formula	symmetry	case	theory	substitution energy [eV]
hcp Ag	P63/mmc	Li substituting for Ag, 1 in 36	r2SCAN+SOC	-0.47